r2SCAN+rVV10 predicts that TlPO₂F₂ (Cmcm) has a Bader volume averaged over Tl sites of 30.3 Å3, a Bader volume averaged over P sites of 2.9 Å3, a Bader volume averaged over O sites of 18.1 Å3 and a Bader volume averaged over F sites of 13.8 Å3.

r2SCAN+U+rVV10 predicts that InCrF₄ (C2/m) has a Cr NQCC (absolute value) of 15.1 MHz and a max. NQR freq. (Cr) of 8.01 MHz.

r2SCAN predicts that ordered CoSb₀.₇₅As₀.₂₅ (Pmm2) has a ρλ along the worst axis of 22.9 ×10⁻¹⁶ Ω m².

r2SCAN+rVV10 gives OsSe₂Br₁₂ (C2/m) a mean Os spin magnetic moment including the spin polarization it induces of 2 μB.

r2SCAN predicts that LaPd₂Au₃ (Imm2) has a Bader volume averaged over La sites of 19.6 Å3, a Bader volume averaged over Pd sites of 17.4 Å3 and a Bader volume averaged over Au sites of 20.5 Å3.

r2SCAN predicts that Mg₂RhAl₄Ge₂ (I4/mmm) has a C11 of 153 GPa, a C12 of 48.7 GPa, a C13 of 61.0 GPa, a C33 of 134 GPa, a C44 of 51.8 GPa and a C66 of 35.5 GPa.

r2SCAN gives Y₅Pd₂Sb (I4/mcm) a distance between the nearest yttrium and palladium atoms of 2.99 angstrom and a distance between the nearest yttrium and antimony atoms of 3.28 angstrom.

r2SCAN shifted to the HSE06 gap predicts that AlBO₃ (Pnma) has an index of refraction for a-polarized light (589 nm) of 1.69, a nb(589 nm) of 1.71 and a c-axis refractive index at 589 nm of 1.72.

r2SCAN predicts that Ca₂Pd₃Au₃ (Pmmm) has an ε′(633 nm) of -5.1 and an ε2 at 633 nm of 15.

r2SCAN gives Hf₂Co₄Ga₃ (C2/m) a Ga 4p orbital occupancy per atom of 2.5 and a centre of gravity of the occupied Ga 4p states with respect to the Fermi energy of -3.64 eV.

r2SCAN predicts that TlSr₂NdCu₂O₇ (Pmm2) has a ΔE to next VB (same spin) of 0.00 eV.

r2SCAN predicts that Ti₂TaVC₄ (P2/m) has a volume per atom of 10.1 Å^3/atom.

r2SCAN+rVV10 predicts that Tl₂BaThI₈ (P2/m) has a Bader volume averaged over Tl sites of 34.1 Å3, a Bader volume averaged over Ba sites of 30.3 Å3, a Bader volume averaged over Th sites of 23.1 Å3 and a Bader volume averaged over I sites of 55.7 Å3.

r2SCAN gives Sr₃ZnRu₂O₉ (P2₁/c) an electron effective mass m* of 5.90 mₑ.

r2SCAN gives NpOsPN (P4/nmm) a magnetization of 0.53 T and a spin polarization at EF of 64 %.

r2SCAN predicts that Sc₅HfN₄ (C2/m) has a C11 of 322 GPa, a C12 of 79.6 GPa, a C13 of 71.7 GPa, a C22 of 339 GPa, a C23 of 61.9 GPa and a C33 of 286 GPa.